DFT results

HSE06 on r2SCAN geometries predicts that a Zn atom (with a share of the trapped electrons; neighbours O at 1.99, 2.05 and 2.10 Å; nearest metal Zn at 2.61 Å; 1.9 Å from the defect) at an O vacancy holding one H (charge -1; as H on metal; the missing O was bonded to 4 Zn; nearest metals Zn at 1.9 Å, Zn at 2.0 Å, Zn at 2.1 Å, Zn at 2.2 Å and Zn at 3.4 Å) in a-Ga-Zn-O (cation ratio Ga:Zn = 1:5) (remark: such values missed their lab check; a learned potential made the glass; it may ionize in a larger cell; metals trap two of the electrons, and in HSE06 such forms are almost never as stable as charge +1) has a quadrupole coupling C_Q of ⁶⁷Zn of 11.8 MHz and a field-gradient asymmetry η of 0.85.
r2SCAN predicts that a Zn atom (bonded to 6 O at 1.93 to 2.41 Å) in a-Ga-Zn-O (cation ratio Ga:Zn = 5:1) (defect-free, melt-quenched sample 3) (remark: such values missed their lab check; a learned potential made the glass) has a quadrupole coupling C_Q of ⁶⁷Zn of -22.3 MHz and a field-gradient asymmetry η of 0.69.